Q: What does HISS give for F on O's site in HfSiO4 (I41/amd) (net spin 0 μB at charge +1 and 1 μB at charge 0) (remark: one charge is never the lowest (negative U); this method missed its lab check)?
A: The (+1/0) donor level above the valence band is 7.04 eV and the (+1/0) donor level below the conduction band is 1.17 eV.

Q: What does RPBE give for a lone P ad-atom on Pd(111) (remark: the same calculation in r2SCAN+rVV10 missed its lab check on barriers; the slab's magnetism may be an artefact)?
A: The minimum activation energy for surface diffusion by hopping is 0.251 eV.

Task: estimate the r²SCAN on HSE06 geometries result for a gold dopant on an aluminum site (Au(Al)) in α-Al₂O₃ (charge -1, spin 1/2, about C1 symmetry, nucleus: O with 3 Al at 1.80 to 1.94 Å and 1 Au at 2.05 Å, 2.05 Å from the atom with the most spin) (remark: in a test radical the isotropic part was over 25% off the all-electron value).
Answer: isotropic ¹⁷O HFCC -52.1 MHz and uniaxial hyperfine constant b of the oxygen-17 nucleus (A∥ = a + 2b) -21.6 MHz

Task: estimate the ωB97X-D3(BJ) result for the transition state of the gas-phase protolysis ZrCl3F + HF → ZrCl2F2 + HCl (singlet path).
Answer: interatomic distance R(Zr-Cl) of the cleaving bond 2.63 Å, MBO of the breaking Zr–Cl bond 0.55, interatomic distance R(H-F) of the cleaving bond 1.20 Å, MBO of the breaking H–F bond 0.38, distance between the Zr and F atoms of the bond being made 2.11 Å and forming-bond Zr-F Mayer BO 0.51

Q: What does HSE06 give for molybdenum at an interstitial site (Moᵢ) in 2H-WSe₂ (with the pure elements as reservoirs) (remark: a lower state may be missing; a hybrid suits this metal reservoir poorly; not checked against measurements)?
A: The defect formation enthalpy with the Fermi energy at midgap is 4.68 eV, the energetically most favorable charge state, Fermi level halfway between VBM and CBM is 1 e, the formation energy (charge +3, Fermi level at VBM) is 3.44 eV, the formation energy (charge +2, Fermi level at VBM) is 3.45 eV, the formation energy (charge +1, Fermi level at VBM) is 3.92 eV and the formation energy (charge 0, Fermi level at VBM) is 5.16 eV.

Task: estimate the r²SCAN result for an O atom (bonded to 4 Zn; 2.87 Å from the defect) at interstitial H (charge -1; as a hydroxyl; nearest metals Ga at 2.4 Å, In at 2.5 Å, Ga at 2.5 Å, Zn at 2.6 Å and Zn at 2.6 Å) in amorphous indium gallium zinc oxide with an atomic ratio of In:Ga:Zn = 5:1:6 (remark: not checked against measurements; a learned potential made the glass; it may ionize in a larger cell; metals trap two of the electrons, and in HSE06 such forms are almost never as stable as charge +1; includes a lasting rearrangement of the glass; without the cell's charged background, about 0.2 eV higher per unit of positive charge; with the core hole its sign may differ).
Answer: O 1s BE shift (initial state only) vs. mean O BE of the defect-free film -0.37 eV and O 1s BE shift (initial state only, same atom, defective minus pristine) 0.01 eV

Q: What does HSE06 give for a defect pair of a fluorine dopant on an oxygen site and a zirconium dopant on an yttrium site (F(O)–Zr(Y)) in cubic Y₂O₃ (in its lowest form at each charge) (remark: not checked against measurements)?
A: The (0/-1) acceptor level above the valence band is 5.29 eV, the linear pressure coefficient of ε(0/-1) − E_VBM is 19 meV/GPa and the pressure derivative of the (0/-1) level depth below the conduction-band minimum is 10 meV/GPa.

Task: estimate the HISS + one-dimensional multiphonon theory with HSE06 coupling result for W on Hf's site next to interstitial H in HfZrO4 (Pc) (net spin 2 μB at charge +1 and 1 μB at charge 0, in a metastable form at charge +1) (remark: a lower electronic state was found; one vibration describes it poorly; the host also self-traps holes; such values missed their lab check badly, and real capture can be far faster).
Answer: hole trapping cross-section at room temperature, direct multiphonon mechanism, trap charge 0 before capture 9.6e-18 cm²

Q: What does HSE06 ΔSCF on r²SCAN+rVV10 geometries give for a B atom (bonded to 3 Cl, and to O of the surface) of intact adsorbed BCl3 on OH/H₂O-terminated AlN(0001) (3:1, one adsorbate on each top Al atom) (coverage 1.00 per nm²) (remark: not checked against measurements; the slab has an unscreened polarization field; the surface is metastable, as it has a lower form; a bond of the surface opens)?
A: The shift in B 1s core ionisation energy relative to boron attached to 3 Cl in BCl₃ gas is -2.52 eV.

Task: estimate the r²SCAN result for an O atom (bonded to 1 In and 3 Zn; 3.69 Å from the defect) at interstitial H (charge -1; as a hydroxyl; nearest metals Zn at 2.3 Å, Zn at 2.7 Å, Zn at 2.7 Å, Ga at 2.8 Å and In at 2.8 Å) in amorphous In-Ga-Zn oxide (In:Ga:Zn = 1:1:4) (remark: not checked against measurements; a learned potential made the glass; metals trap two of the electrons, and in HSE06 such forms are almost never as stable as charge +1; includes a lasting rearrangement of the glass; without the cell's charged background, about 0.2 eV higher per unit of positive charge; with the core hole its sign may differ).
Answer: O 1s BE shift (initial state only) vs. mean O BE of the defect-free film 0.18 eV and O 1s BE shift (initial state only, same atom, defective minus pristine) -0.05 eV

Task: estimate the r²SCAN result for an O atom (bonded to 1 In and 2 Ga; 3.92 Å from the defect) at an O vacancy with one H 3.6 Å away (charge -1; as H on metal; the missing O was bonded to 2 In and 1 Zn; the metals nearest to the vacant site are In at 1.6 Å, In at 2.1 Å, In at 2.2 Å, Zn at 2.6 Å and Zn at 3.1 Å) in amorphous indium gallium zinc oxide with an atomic ratio of In:Ga:Zn = 3:1:1 (remark: not checked against measurements; a learned potential made the glass; it may ionize in a larger cell; metals trap two of the electrons, and in HSE06 such forms are almost never as stable as charge +1; without the cell's charged background, about 0.2 eV higher per unit of positive charge; with the core hole its sign may differ).
Answer: O 1s BE shift (initial state only) vs. mean O BE of the defect-free film -0.41 eV and O 1s BE shift (initial state only, same atom, defective minus pristine) -0.14 eV

Task: estimate the r²SCAN result for an O vacancy with added H near the interface of Si4O5N2 on Si(001) (4.7 Å into the amorphous Si4O5N2 from interface 1) (remark: one site in one model; not checked against measurements).
Answer: passivation energy relative to H₂ molecules (negative if exothermic) with the Fermi level at Si midgap -0.81 eV

Task: estimate the r²SCAN on r²SCAN+rVV10 geometries result for a C atom (in C12H9Co2O6; bonded to O and Co, and to 3 Ru of the surface; one of 2 alike) of reacted dicobalt hexacarbonyl tert-butylacetylene (split into C12H9Co2O6 (on O and Ru) and H (on Ru)) on Ru(0001) surface with a 1/4 ML p(2×2) oxygen adlayer in hcp hollow sites (coverage 0.57 per nm²) (remark: other products may be lower).
Answer: Bader effective charge of carbon in the ground state 0.52 e, final-state partial charge on C from Bader analysis, including the charge of the core hole -0.20 e, gain in QTAIM electron population of the adsorbate due to the core hole (exaggerates the charge transfer) 1.10 and spread of the C 1s initial-state shifts across like atoms (highest minus lowest) 0.10 eV

Q: What does harmonic transition-state theory on rev-vdW-DF2 give for the dissociation of adsorbed CH₃CH₂OH into adsorbed CH₃CHOH and H on Ir(111) at an EtCp precoverage of 1.9 nm⁻² (1.61 nm² cell) (remark: this method missed its lab check on clean surfaces' barriers; any barrier to entering the layer is left out)?
A: The log10 γ (reaction probability per gas-phase collision with the surface, no blocking by the layer, 300 °C) is -2.7.

Q: What does DD-r²SCAN give for Ni on Zr's site in monoclinic ZrO2 (P21/c) (net spin 1 μB at charge +1 and 2 μB at charge 0) (remark: the same atoms are lower as another defect; the carrier changes its orbital on the way; the host also self-traps holes; from an extrapolated curve; such barriers missed their lab check, and real ones can be far lower)?
A: The hole capture barrier E_b (classical, CCD, initial charge state q = 0) is 0.01 eV.

Q: What does r²SCAN give for ruthenium at an interstitial site (Ruᵢ) in Ta₄N₃ (I4/mmm) (vacancy-ordered rock-salt structure)?
A: The net Bader charge of ruthenium is -1.42 e, the μ(Ru) is 0 μ_B, the relaxation volume ΔV_rel is 16.7 Å³ and the shortest Ru-Ta interatomic distance is 2.30 Å.

Task: estimate the HSE06 (relaxed in HSE06) result for F on O's site in amorphous In-Ga-Zn oxide (In:Ga:Zn = 2:2:1) (mean over sites) (remark: a learned potential made the glass; not checked against measurements; a lower hop is often missed; one hop doesn't show how mobile it is).
Answer: lowest E_m for one F hop, q = +1 1.66 eV

Task: estimate the PBEsol result for the band of the rock of CH3 bonded to N (the 2nd highest in wavenumber of 3 such; one mode per cell) at the reacting site after the step SiMe3(NMe2) → SiMe3* + NMe2* on bare W(110) surface (1.1 nm² cell) (remark: not checked against measurements; the product may have lower forms).
Answer: infrared band strength per cell for out-of-plane polarisation 0.0 km/mol

Q: What does PBEsol give for NiSi₂ (Fm3̄m) (fluorite-type structure, in tension along [100], other stresses relaxed)?
A: The true stress at 30% elongation is 23.3 GPa, the true stress at 32.5% elongation is 24.5 GPa, the true stress at 35% elongation is 25.6 GPa and the true stress at 37.5% elongation is 26.7 GPa.

Task: estimate the r²SCAN + transition-state theory result for hydrogen interstitial (H_i) in amorphous SnO₂ (156-atom sample no. 4) (remark: a learned potential made the glass; not checked against measurements).
Answer: ratio of proton to deuteron diffusion coefficients at 100 °C 6.6, ratio of proton to deuteron diffusion coefficients at 200 °C 3.7, ratio of proton to deuteron diffusion coefficients at 300 °C 2.6 and ratio of proton to deuteron diffusion coefficients at 400 °C 2.1

Task: estimate the r²SCAN+rVV10 result for a top Sc atom (originally bonded to 5 F) carrying 1 THF on (100) ScF₃ at the fivefold site (1.62 nm² cell) (remark: includes a rearrangement of the surface).
Answer: atoms-in-molecules (AIM) Bader charge of Sc 2.27 e, Σq_Bader over the ligands 0.11 e, displacement of the Sc atom away from the surface 0.11 Å, length of the shortest bond between Sc and a surface atom 2.00 Å and number of surface bonds retained by the Sc atom 5

Q: What does rev-vdW-DF2 give for the band of the Si-Cl stretch of Cl bonded to Si (one mode per cell) at the reacting site before the step Cl* + H* → HCl(g) (at the two atoms of one dimer (Si-Cl and C-H)) on otherwise pristine 2×1-reconstructed silicon (001) surface (2.4 nm² cell) (remark: not checked against measurements)?
A: The infrared band strength per cell for out-of-plane polarisation is 29 km/mol.

Task: estimate the r²SCAN ΔSCF result for an In atom (with a share of the trapped electrons; neighbours O at 2.21, 2.24, 2.31 and 2.33 Å; nearest metal In at 3.16 Å; 3.2 Å from the defect) at interstitial H (charge -1; as a hydroxyl; nearest metals Zn at 2.2 Å, Zn at 2.4 Å, Zn at 2.5 Å, Zn at 2.5 Å and Zn at 2.6 Å) in amorphous In-Zn oxide (In:Zn = 1:2) (remark: not checked against measurements; a learned potential made the glass; it may ionize in a larger cell; metals trap two of the electrons, and in HSE06 such forms are almost never as stable as charge +1; includes a lasting rearrangement of the glass; without the cell's charged background, about 0.2 eV higher per unit of positive charge).
Answer: In 3d binding energy relative to the average for indium in the defect-free film -0.58 eV

Q: What does r²SCAN give for C on Si's site next to Cl on C's site in 4H-SiC (P63mc) (4H polytype, charge +3, on the Si site with 4 C at 1.88 to 1.89 Å and the C site with 4 Si at 1.88 to 1.90 Å, atom: Si with 3 C at 1.82 Å and 1 Cl at 2.22 Å, 2.2 Å from the defect)?
A: The ground-state partial charge on silicon from Bader analysis is 2.73 e and the shift in the QTAIM atomic charge of Si from its value in the defect-free crystal is -0.01 e.

Q: What does BEEF-vdW on rescaled rev-vdW-DF2 geometries give for Mo in place of one Si atom 2.8 Å below the Si/Ti-terminated C54-TiSi2(131) surface (axes a < b < c) (remark: the same calculation in rev-vdW-DF2 missed its lab check on pure metals)?
A: The substitution energy E_sub (Mo on the Si site, elemental solid reference states) is 1.24 eV and the energy of segregation from the corresponding site 4.6 Å deep to this site (negative if favorable) is -0.45 eV.

Task: estimate the r²SCAN result for Rh on Hf's site in HfO2 (P42/nmc) (remark: the spin is unsure).
Answer: unpaired-electron count n_unp at a net charge of +4 3, unpaired-electron count n_unp at a net charge of +3 2, unpaired-electron count n_unp at a net charge of +1 2, unpaired-electron count n_unp at a net charge of 0 1, unpaired-electron count n_unp at a net charge of -1 0.0 and unpaired-electron count n_unp at a net charge of -2 3

Q: What does RPBE on rescaled r²SCAN geometries give for a free-standing 0.44 nm diameter [0001] nanowire of Ti (P63/mmc) (4 atoms per repeat, in a competing spin state with moments of up to 0.9 μB that sum to 2.82 μB) (remark: a lower magnetic state may have been missed)?
A: The E − E_ref per 4-atom cell (ref. = spin state with local moments up to 0.53 μB and a summed moment of 1.63 μB) is 0.061 eV.

Task: estimate the r²SCAN result for an O vacancy near the o-Hf₀.₅Zr₀.₅O₂(100)/a-Al₂O₃ interface (0.1 Å into the orthorhombic Hf0.5Zr0.5O2 from interface 2, total charge +1, reaction: H in the O vacancy → the vacancy + H on a nearby anion) (remark: one path at one site in one model; the reactants have a lower arrangement; not checked against measurements).
Answer: forward activation energy 3.08 eV

Q: What does r²SCAN ΔSCF on r²SCAN+rVV10 geometries give for a C atom (bonded to 3 H and C; 2.6 Å above the adsorbate-free surface's top heavy atom; one of 2 alike) of intact adsorbed AlEt3 on β-Si3N4(0001) with 6.0 F and 6.0 NH per nm² (coverage 0.67 per nm²) (remark: not checked against measurements; at best metastable, as a reacted form is lower)?
A: The C 1s BE shift from gas-phase Et3Al (reference atom: C bonded to 3 H and C) is -1.17 eV, the ΔE_IS(C 1s) vs. C bonded to 3 H and C in gaseous AlEt3 is -0.33 eV and the final-state (screening) contribution to the C 1s binding-energy shift relative to C bonded to 3 H and C in gaseous AlEt3 is -0.84 eV.

Q: What does r²SCAN give for a Zn atom (bonded to 4 O; 2.09 Å from the defect) at an O vacancy (charge 0; the missing O was bonded to 2 Ga and 1 Zn; nearest metals Ga at 1.2 Å, Ga at 1.6 Å, Zn at 2.1 Å, Zn at 2.8 Å and Ga at 3.2 Å) in amorphous Ga-Zn oxide (Ga:Zn = 1:1) (remark: not checked against measurements; a learned potential made the glass; with the core hole its sign may differ)?
A: The Zn 1s BE shift (initial state only) vs. mean Zn BE of the defect-free film is 0.78 eV and the Zn 1s BE shift (initial state only, same atom, defective minus pristine) is 0.51 eV.

Task: estimate the HSE06 on r²SCAN+rVV10 geometries result for Mg-Ti codoped zincblende Al₀.₇₅Sc₀.₂₅N with 8.33% and 8.33% of the cations replaced, respectively (stress-free, one quasi-random Al28Sc12Ti4Mg4N48 cell) (remark: not checked against measurements).
Answer: energy relative to the wurtzite phase 118.6 meV per formula unit

Q: What does rev-vdW-DF2 give for the reaction (CH3)3CNH2* + O* → (CH3)3CNH* + OH* on Mo(110) precovered with 10.7 O per nm² (1.12 nm² cell) (remark: the layer has a lower arrangement that the search missed; the layer rearranges into a higher form than its reference, and a lower one may exist)?
A: The stretched N-H bond length in the TS geometry (bond breaking) is 1.47 Å, the length of the forming H-O bond in the transition state is 1.12 Å, the rigid-slab imaginary frequency at the first-order saddle point, given as a positive number is 969 cm-1, the net Bader charge on the adsorbate in the activated complex is -0.95 e and the ZPE correction to E_a,fwd is -0.16 eV.